Simulation summary

Task: estimate the r2SCAN result for an O vacancy in amorphous InGaZnO4 of low density (5.24 g/cm³) (168-atom sample no. 7, Fermi level at the conduction band minimum, against ½O2) (remark: a learned potential made the glass; not checked against measurements).
Answer: E_f at the most stable site (q = +2) 2.20 eV and E_f at the most stable site (q = 0) 2.40 eV